Calculated properties

HfPtS₄, 2D sheet, under an in-plane biaxial strain of +1%
functional: RPBE
strain energy: 1.663 meV per atom
avg. in-plane σ2D (tension > 0): 0.778 N/m

Mg3Zn2CdS3Se3 (space group P31m), +1.2% uniaxial strain along [0001]
functional: GGA-PBEsol
atomic volume: 23.5 A^3/atom

Ga₄As₃Sb (space group Cm), (001) plane strained biaxially by +0.5%
functional: GFN1-xTB (tight binding)
strain energy: 0.381 meV per atom
half-trace of the in-plane stress tensor (compression negative): 0.449 GPa

Hg₅SeTe₄ (space group Imm2)
functional: GGA-PBEsol
atomic volume: 33.4 A^3/atom

CsPbBr₂I (space group P4/mmm), (100) plane strained biaxially by -0.8%
functional: GW (G0W0 from PBE)
calculated electronic band gap: 2.01 eV

Zr2TiN2O (space group I4/mmm)
functional: GGA-PBEsol
near-Fermi-level density of states (DOS, window half-width ≈ 0.2 eV): 0.495 states/eV per atom

V₂RuFe (space group P4/mmm)
functional: RPBE
remark: doubtful: it includes the strain energy of another functional's geometry
heat of formation: -0.15 eV/atom

Hf2TiS6, sheet, -0.5% biaxial strain in its plane
functional: vdW-DF
strain energy: 0.553 meV per atom
avg. in-plane σ2D (tension > 0): -0.485 N/m

Mn₂CrCP (space group Cmcm)
functional: GGA-PBE
unit cell dimension a: 3.048 Å
cell parameter along the b axis: 9.636 Å
cell parameter along the c axis: 7.187 Å

AgInV₂O₆ (space group P4/mmm), pressure: 16 GPa
functional: GGA-PBEsol
total magnetic moment per atom: 0.02 μ_B/atom

Zn4Se3Te (space group P3m1)
functional: SevenNet-0+D3(BJ) (machine-learned potential)
second-order elastic constant C44: 16.25 GPa

tetragonal perovskite strontium hafnate
functional: GGA-PBEsol
static εr: 34.9
experimental value: SrHfO3 (Pnma): static permittivity 31 (ceramic, at 1 MHz)